We ran DFT-r2SCAN on tetragonal Mo6AgC [I4mm] and found that its volume is 15 Å³ per atom.
We ran DFT-r2SCAN on trigonal Zr2W3B3 [P-3m1] and found that its volume is 14 Å³ per atom.
When orthorhombic LaAlZrO5 [Pbam] is calculated with DFT-r2SCAN, the volume is 13 Å³ per atom.
When triclinic BiGeNbSe6 [P-1] is calculated with r²SCAN+rVV10, the volume is 27 Å³ per atom.